DFT results

NaAu3ZrTe4 (space group P-42m), -1.2% (100) biaxial strain by r²SCAN -> hole effective mass m_h* harmonically averaged over directions 0.562 m₀, total energy per atom referenced to zero strain 1.686 meV per atom, direction-averaged in-plane stress σ_ip (positive for tension) -0.742 GPa
Ba2AlTaO6 (space group Fm-3m) by PBEsol -> bulk modulus B 176 GPa
K2ZrF6 (space group P-62m), same cell size and shape as K2UF6 by r²SCAN -> elastic modulus C33 86.61 GPa, elastic modulus C44 13.08 GPa, Hill-averaged Poisson ratio 0.254, longitudinal acoustic velocity (polycrystalline average) 4.104 km/s, transverse sound velocity v_t of the polycrystalline aggregate 2.358 km/s, θ_D from elastic constants 314.1 K
CdClI (space group P21/m) by r2SCAN+D3(BJ) -> calculated E_g 2.9 eV